* Si(100) 2×1 with both atoms of every dimer bearing one F, etch step (*Ge)SiF3 + HF(g) → *GeH + SiF4(g) (HF breaking the last Si-Ge back bond; once the site has reacted with 2 F2; Ge in place of two of the site's Si neighbours), 1.18 nm² surface cell: RPBE//r2SCAN+rVV10 (remark: not checked against measurements) adsorption energy before reaction (negative if bound) 0.12 eV
* α-quartz SiO2(0001) at a coverage of 9.7 F nm⁻², etch step (*O)2SiF2 + CHF3(g) → (*O)SiF3 + *OCHF2 (CHF3 breaking the Si-O back bond), 1.44 nm² surface cell: RPBE//r2SCAN+rVV10 (remark: not checked against measurements) adsorption energy before reaction (negative if bound) 0.12 eV, reaction energy (from the separated reactants to the product) 2.40 eV, reaction energy (from the separated reactants to the product, at the best site found) 1.78 eV
* Cl-covered Ge(110), reaction H2(g) + Cl* → H* + HCl(g) (exchange with a surface group; the two bonds swap partners) at a surface Ge atom, 1.36 nm² cell: r2SCAN+rVV10 (remark: not checked against measurements; includes the strain of a crowded layer) adsorption energy before reaction (negative if bound) -0.07 eV, reaction energy (from the separated reactants to the separated products) 0.17 eV, reaction energy (from the separated reactants to the adsorbed products, before desorption) -0.02 eV, desorption energy of the gaseous product 0.19 eV
* dimerized Si0.5Ge0.5(100)-(2×1) with all dimer atoms singly capped by chlorine, etch step (*GeCl)(*Si)2SiCl + HCl(g) → (*Si)2SiCl2 + *GeHCl (HCl breaking the Si-Ge dimer bond), Si site with initial bond lengths Si–Cl 2.05 Å, Si–Si 2.34 and 2.36 Å, Si–Ge 2.47 Å, cleavage of the 2.47 Å bond, 1.22 nm² surface cell: rev-vdW-DF2//r2SCAN+rVV10 (remark: not checked against measurements; one random arrangement of the alloy) adsorption energy before reaction (negative if bound) -0.16 eV, reaction energy (from the separated reactants to the product) -0.08 eV